DFT results

When Tl3Mg2PaS6 (C2/m, monoclinic) is calculated with r2SCAN, the distance to the next valence band is 0.52 eV.
When CoHPO3·H2O (Pca21, orthorhombic) is calculated with r2SCAN+U+rVV10, the elastic constant (C11) is 145 GPa, the elastic constant (C12) is 28.0 GPa, the elastic constant (C13) is 47.2 GPa, the elastic constant (C22) is 68.6 GPa, the elastic constant (C23) is 20.6 GPa and the elastic constant (C33) is 113 GPa.
We ran r2SCAN+rVV10 shifted to the HSE06 gap on Rb3La2PmSe6 (C2/m, monoclinic) and found that its refractive index at long wavelengths is 2.24, its electronic permittivity is 5.02, its refractive index at 589 nm is 2.39, its birefringence at long wavelengths is 0.118, its birefringence at 589 nm is 0.160 and its Abbe number is 11.
We ran r2SCAN on Ti2NbRu3 (P4/mmm, tetragonal) and found that its absorption of a small sphere in water (400 to 700 nm) is 6.6 μm²/μm³ and its absorption of a small sphere in water (700 to 1350 nm) is 3.9 μm²/μm³.
When RbTlCdBr6 (P312, trigonal) is calculated with r2SCAN+rVV10, the field gradient Vzz (Cd) is -0.104 ×10²¹ V/m², the field gradient's asymmetry (Cd) is 0.00, the field gradient Vzz (Br) is 23.4 ×10²¹ V/m², the field gradient's asymmetry (Br) is 0.99, the quadrupole coupling size (Br) is 174 MHz and the highest NQR line (Br) is 101 MHz.
We ran r2SCAN on Ca2Ag2In (P4/mbm, tetragonal) and found that its elastic constant (C11) is 61.9 GPa, its elastic constant (C12) is 39.8 GPa, its elastic constant (C13) is 39.4 GPa, its elastic constant (C33) is 50.3 GPa, its elastic constant (C44) is 25.9 GPa and its elastic constant (C66) is 23.6 GPa.
We ran r2SCAN on Cu(O2)F (Pmn21, orthorhombic) and found that its elastic constant (C11) is 130 GPa, its elastic constant (C12) is 69.6 GPa, its elastic constant (C13) is 69.5 GPa, its elastic constant (C22) is 186 GPa, its elastic constant (C23) is 73.1 GPa and its elastic constant (C33) is 115 GPa.
When YGa2Al2 (I4/mmm) is calculated with r2SCAN, the colour CIELAB (L*) is 81, the colour CIELAB (a*) is 1, the colour CIELAB (b*) is 2 and the colour CIELAB (C*) is 2.
When AgMnOTe (P4/nmm, tetragonal) is calculated with r2SCAN, the colour CIELAB (L*) is 51, the colour CIELAB (a*) is -1, the colour CIELAB (b*) is -16 and the colour CIELAB (C*) is 16.
When CsH2PO3Se (Cm, monoclinic) is calculated with HSE06, the calculated least direct gap is 5.07 eV, the calculated band gap with spin-orbit coupling is 4.95 eV and the calculated least direct gap with spin-orbit coupling is 4.97 eV.
We ran r2SCAN+rVV10 shifted to the HSE06 gap on Cs4K2BiAs (P-6m2, hexagonal) and found that its calculated onset above band gap is 0.38 eV, its onset of direct absorption at 10 per μm is 1.63 eV, its direct absorption at 589 nm is 29 per μm and its efficiency of an ideal solar cell 0.5 μm thick by direct absorption is 12.6 %.
We ran r2SCAN on Ba2Au2Al6Si3 (I4mm, tetragonal) and found that its reflectance (450 nm) is 56 %, its reflectance (550 nm) is 53 %, its reflectance (633 nm) is 52 % and its reflectance (650 nm) is 52 %.
We ran r2SCAN+rVV10 on CuAlBrCl3 (P1, triclinic) and found that its electron mass (at 10° from [11−1]) is 0.39 m_e, its electron mass (at 13° from [101]) is 0.41 m_e and its electron mass (at 17° from [1−1−1]) is 0.42 m_e.
When Sr2Pd4Ge3Bi (P-4m2) is calculated with r2SCAN, the unscreened plasma energy of free electrons is 4.68 eV, the least unscreened plasma energy over polarisations is 2.34 eV, the lowest plasmon is 12.22 eV, the plasmonic quality −ε1/ε2 at 633 nm is 0.87, the sunlight absorbed by an opaque piece is 34 % and the daylight through a 10 nm film is 44 %.
We ran r2SCAN+U on Sr2CrMoO6 (C2/m, monoclinic) and found that its largest spin moment within a sphere is 2.31 μB.
When Hf2Ge (I4/mcm, tetragonal) is calculated with r2SCAN, the permittivity at 633 nm (ε1) is 4.7 and the permittivity at 633 nm (ε2) is 15.